Computed values

According to PBEsol, Na4Sb3Br3 (space group Cm) has a mean first-shell distance at the Na site of 3.413 angstrom.

At the PBEsol level, Na2H2OTe (space group Pm) shows a mean first-shell distance at the Na site of 2.464 angstrom.

At the PBEsol level, In3Na5O4 (space group Pm) shows a mean first-shell distance at the Na site of 2.359 angstrom.

At the PBE level, Na4GeCS6 (space group Cm) shows a mean first-shell distance at the Na site of 2.854 angstrom.